DFT results

According to DFT-PBEsol, Cs2AgCl (space group Cmcm) has a cell volume per atom of 42.4 Å3/atom.

According to DFT-r2SCAN, the (110) face of Ti$_3$Ni$_2$ (space group #123) (8.4 Å thick film) has a WF of 3.93 eV.

According to r²SCAN+D3(BJ)-ATM, the point defect Sc$_{In}$ in rhombohedral In$_2$O$_3$ (1-in-16 replacement) has a ΔE$_{sub}$ of -4.88 eV.

According to DFT-r2SCAN, Sr$_5$NbV$_3$O$_{15}$ (space group #156) has an E$_f$ of -3.09 eV per atom.

According to DFT-r2SCAN, Mo$_6$MnFeAl$_4$C$_4$ (space group #8) has an E$_f$ of -0.17 eV per atom.

At the BLYP level, the point defect Fe$_{Ru}$ in Ru (1-in-36 replacement) shows a DOS within ~0.4 eV of E$_F$ of 0.829 states/eV per atom, a degree of spin polarisation around E$_F$ of -0.03 %, a total magnetic moment per cell of 1.668 μB and a largest atomic spin magnetic moment of 1.956 μB.

According to DFT-HSE06, MgHgZn2TeSe3 (space group P1) has a B$_0$ of 52 GPa.

At the r²SCAN+SOC level, the (100) surface of MoSi2-type Au2Al (space group I4/mmm) (10.0 Å film) shows a surface energy γ of 1.32 J m⁻².

At the DFT-HSE06 level, the (110) face of MnPtCuAl (space group #216) (8.5 Å thick film) (remark: doubtful: it includes the strain energy of another functional's geometry) shows a surface energy γ of 1.34 J m⁻².

According to DFT (LDA), SnGe$_2$C$_3$Si$_2$ (space group #1) has a ΔH$_{mix}$ relative to SnGe$_5$Si$_2$ (I$\bar{4}$) and SnC$_5$Si$_2$ (I$\bar{4}$) of 81.97 meV/atom.

According to DFT-PBEsol, the (10$\bar{1}$1) face of BaCa$_2$P$_2$ (space group #164) (7.2 Å thick film) has an E$_{vac}$ − E$_{CBM}$ of 1.75 eV.

At the DD-r²SCANH level, Rb substituting for Cs (10-fold site) in CsPH (space group P1) (1 in 12) shows a calculated largest spacing between adjacent energy levels near the Fermi level of 3.860 eV and a calculated occupied-unoccupied gap of 3.860 eV.